Calculated properties

* bare Pt(111) facet, reaction RuO4 → RuO3* + O* (dissociative adsorption), cell cross-section 1.07 nm² parallel to the surface: r²SCAN+rVV10 (remark: a structure isn't fully relaxed) difference in zero-point energy between the transition state and the adsorbed state -0.02 eV
* clean α-Al2O3(0001), surface Al atom (bonded to 5 O; 0.7 Å below the adsorbate-free surface's top heavy atom) beside reacted SiF2 (split into Si (on O) and 2 × F (on Al)), at a coverage of 0.73/nm²: r²SCAN ΔSCF on r²SCAN+rVV10 geometries (remark: its lab check passed, but had no case like this; its calibration, in a metal, may not carry over; other products may be lower) aluminum 2p3/2 ionisation energy referred to the adsorbate-free surface's vacuum level after calibration against a single measured line 78.77 eV
* non-crystalline HfO2 on top of a single WS2 monolayer, O atom (bonded to 3 Hf at 2.06 to 2.11 Å; 1.5 Å into the amorphous HfO2 from the interface) in a stack: r²SCAN ΔSCF on HSE06+D3(BJ) geometries (remark: atoms' shifts narrowly missed their lab check; one small model of the interface) ΔBE(O 1s) vs. the amorphous HfO2 interior mean -0.15 eV
* gas-phase abstraction Cu(acac)2 + H → Cu(CH3C(O)CHC(CH2)O)(acac) + H2, acac: acetylacetonate: ωB97M-V//ωB97X-D3(BJ) (remark: this method missed its lab check on transition metals' reaction enthalpies) heat of reaction ΔH at 298 K -35.2 kJ/mol, ΔrG(100 °C, 1 bar) -45.8 kJ/mol, ΔrG(200 °C, 1 bar) -49.1 kJ/mol, ΔrG(300 °C, 1 bar) -52.5 kJ/mol, ΔrG(400 °C, 1 bar) -56.1 kJ/mol